Computed values

When the band of the bend of OH bonded to Si (mixed with the Si-O stretch of OH bonded to Si; motion of the slab's own bonds; 2 modes per cell) at the reacting site before the step O-H* + SiMe3(OMe) → O-SiMe2(OMe)* + CH4 on α-cristobalite SiO2(101) with 4.9 single silanols per nm² (1.6 nm² cell) is calculated with r2SCAN+rVV10 (remark: such values missed their lab check in r2SCAN+rVV10), the intensity-weighted average harmonic wavenumber is 982 cm⁻¹.